Simulation summary

Formula & System & Theory & Remark & Calculated gap of the thin slab with its surface states (before the step) [eV] & Highest occupied level of the slab (before the step, relative to vacuum) [eV] & Lowest unoccupied level of the slab (before the step, relative to vacuum) [eV] & Calculated gap of the thin slab with its surface states (with the products adsorbed) [eV] \\
\hline
amorphous Al$_2$O$_3$ with no adsorbates or capping groups & etch step COF2(g) → COF (on 1 Al and 1 O) + F (on 1 Al), with the surface's O-Al parted (COF2 breaking its C-F bond), in-plane cell area of 1.11 nm² & HSE06-D3(BJ)//r2SCAN+rVV10 & one patch of a glass that a learned potential made & 5.36 & -8.05 & -2.69 & 5.50 \\